Simulation summary

With DFT (r2SCAN), we obtain for Ba$_3$In$_4$O$_9$ (R32) a heat of formation of -2.3 eV/atom.

With MACE-MPA-0 (machine-learned potential), we obtain for HfZrVTe$_6$ (R3) (remark: doubtful: it includes the strain energy of another functional's geometry) a heat of formation of -0.7 eV/atom.

With DFT (r2SCAN), we obtain for Pb2ZrO4 (I4/mmm) a heat of formation of -2.2 eV/atom.

With vdW-DF-cx, we obtain for Ag$_5$Sn$_4$ (I4/mmm) (remark: doubtful: it includes the strain energy of another functional's geometry) a heat of formation of 0.1 eV/atom.

With PET-OMAD-S (machine-learned potential), we obtain for AlBN$_2$ (R3m) a heat of formation of -1.1 eV/atom.

With rev-vdW-DF2, we obtain for PdAs2F12 (P-1) a heat of formation of -1.8 eV/atom.

Calculations on CaInZnSi$_2$ (I$\bar{4}$m2) with DFT (PBEsol) yield a heat of formation of -0.1 eV/atom.

Calculations on Sn$_2$Si$_3$ (Imma) with MACE-MPA-0 (machine-learned potential) yield a heat of formation of 0.1 eV/atom.